Simulation summary

## sublimation Fe2(hmds)2(NHtBu)2(s) → Fe2(hmds)2(NHtBu)2(g), ordered representation of a disordered molecular crystal, in space group P21/c, primitive cell containing 2 formula units
r²SCAN+rVV10//rev-vdW-DF2 results
remark: the same calculation in rev-vdW-DF2 missed its lab check on differences between like compounds; the crystal's bond lengths may be wrong, to judge by measurements
static sublimation energy (no vibrations): 144.1 kJ/mol
sublimation enthalpy at 298 K (estimated as the static energy minus 2RT): 139.1 kJ/mol

## MgZnO₂ (Pmc21) with 12.5% of the Mg sites occupied by In (2.6×10²¹ cm⁻³), ordered alloy, neutral dopants in a periodic supercell, undoped r2SCAN lattice parameters, without SOC
r²SCAN results
remark: not checked against measurements
Fermi level above the conduction band edge (undoped host with as many electrons in rigid bands): 1.563 eV
density of states at the Fermi level (undoped host with as many electrons in rigid bands): 3.4e+21 per eV per cm³

## a shorted capacitor of polar (Pca21) Hf0.5Zr0.5O2 (111) between Rh(111) electrodes, 6 cation planes thick, ordered alloy, fcc Rh strained to fit the film, abrupt single-domain model, polarization counted from cubic fluorite, with 1/2 H added for each outermost cation at its top interface, polarized toward the top interface
r²SCAN+rVV10 results
remark: not checked against measurements
out-of-plane electric field in the film (negative if it opposes the polarization): 0.7 MV/cm

## freestanding anatase (I41/amd) TiO₂ (101) slab with 6 cation layers, 2×1 cell, bare, 2 Gd_Ti + 1 V_O per 39 Å² cell, dopants in the second cation layer
PBEsol on r²SCAN+rVV10 geometries results
remark: the same calculation in r2SCAN+rVV10 missed its lab check
segregation energy from the film's middle (negative if favorable): -0.181 eV per Gd